DFT results

crystal, space group, experimental value, theory, formation energy [eV/atom]
UO3, "P2/m, monoclinic", UO3 (phase not stated): formation enthalpy -291 kcal/mol (298 K), r2SCAN+rVV10, -3.2
layered LiCrO2, R-3m, -, r2SCANh, -2.5
AsF, "P21/m, monoclinic", -, r2SCAN+rVV10, -1.3
Au2BaSe2, "C2, monoclinic", -, r2SCAN+rVV10, -0.9
U5C2PS2, "R3m, rhombohedral", -, r²SCAN, -1.1
SnCs2GeBr6, "R3m, rhombohedral", -, r2SCAN+rVV10, -1.3
TiGeSe3, "P-1, triclinic", -, r2SCAN+rVV10, -0.8
Cd2NaCsTe3, "P2221, orthorhombic", -, r2SCAN+rVV10, -0.8
CuAgCaF6, "R-3, rhombohedral", -, r²SCAN, -2.4
InPt2Hf2Sb, "I-42d, tetragonal", -, PBE, -0.9
AuYTe2, "P-421m, tetragonal", -, r2SCAN+rVV10, -1.0
EuSrAs2, "P-62m, hexagonal", -, r2SCAN+rVV10, -1.3